According to r²SCAN, ordered Ag₇Sn₀.₅Ge₀.₅ (space group Amm2, orthorhombic) has an electrons per atom (filled shells, Ag 4d) of 9.9, a band centre from the Fermi level (filled shells, Ag 4d) of -4.82 eV, an electrons per atom (filled shells, Sn 5s) of 1.6, a band centre from the Fermi level (filled shells, Sn 5s) of -7.49 eV, an electrons per atom (filled shells, Sn 5p) of 3.0 and a band centre from the Fermi level (filled shells, Sn 5p) of -3.76 eV.